Calculated properties

At the GW (G0W0 from r2SCAN) level, SrBi2B4O10 (P-1) shows a calculated least direct gap of 5.81 eV, a quasiparticle weight at valence top of 0.79, a quasiparticle weight at conduction bottom of 0.83, a calculated band gap with spin-orbit coupling of 5.19 eV and a calculated least direct gap with spin-orbit coupling of 5.23 eV.